HfGe4S6 (R3c), (12-32) surface | r²SCAN+rVV10 (remark: perhaps lowered by a distortion) | γ_surf 0.18 J m⁻²
Tl2Pd2O5 (P42/mmc), (310) surface | DFT (r2SCAN) | γ_surf 0.87 J m⁻²
Li2Ti3Pt2AuIn3 (I-4m2), (001) surface | DFT (r2SCAN) | γ_surf 1.72 J m⁻²
HgGa2SiP4 (I-4), (211) surface | DFT (r2SCAN) | γ_surf 0.80 J m⁻²
gallium(III) arsenate (GaAsO4) (P21/c), (011) surface | DFT (r2SCAN) | γ_surf 0.92 J m⁻²
CuAlSi2As4 (Pc), (210) surface | DFT (r2SCAN) | γ_surf 0.74 J m⁻²
Pt3Te2 (R-3m), (0001) surface | r²SCAN+D4 | γ_surf 0.28 J m⁻²
ZnBe31O32 (P3m1), (0001) surface | DFT (r2SCAN) (remark: may be polar) | γ_surf 1.88 J m⁻²
ZnAs2 (I4122), (211) surface | DFT (r2SCAN) | γ_surf 0.54 J m⁻²
ScGaNb2O8 (P2), (100) surface | DFT (r2SCAN) (remark: perhaps lowered by a distortion) | γ_surf 1.54 J m⁻²
NaPrSnSe3 (P3m1), (11-20) surface | r²SCAN+rVV10 | γ_surf 0.72 J m⁻²
Zr2CoNiGeSb (P21/m), (101) surface | DFT (r2SCAN) | γ_surf 1.45 J m⁻²
Mn2Co4AlSn (R-3m), (10-14) surface | DFT (r2SCAN) | γ_surf 1.96 J m⁻²
Ca2MgPd3 (R-3m), (21-31) surface | DFT (r2SCAN) | γ_surf 1.02 J m⁻²
cobalt(IV) oxide (CoO2) (Pbcn), (110) surface | DFT (r2SCAN) | γ_surf 1.20 J m⁻²
ScCo2In (Fm-3m), (210) surface | DFT (r2SCAN) | γ_surf 1.80 J m⁻²
Pt2TiO6 (P2/m), (201) surface | DFT (r2SCAN) (remark: may be polar) | γ_surf 0.64 J m⁻²
V3AlC2 (P63/mmc), (10-12) surface | DFT (r2SCAN) | γ_surf 2.46 J m⁻²
Mg2NiCuGeP (Pmm2), (011) surface, no spin | DFT (PBEsol) | γ_surf 1.14 J m⁻²
cesium orthophosphate (Cs3PO4) (Pnma), (210) surface | DFT (r2SCAN) | γ_surf 0.29 J m⁻²
YCu2Zn (P63/mmc), (10-13) surface | DFT (r2SCAN) | γ_surf 1.33 J m⁻²
BaSn(BO3)2 (R-3), (10-17) surface | DFT (r2SCAN) | γ_surf 0.85 J m⁻²
NH4ZnF3 (P-4m2), (101) surface | r²SCAN+rVV10 | γ_surf 0.61 J m⁻²
HfCuSi2 (P4/nmm), (102) surface | DFT (PBEsol) | γ_surf 1.96 J m⁻²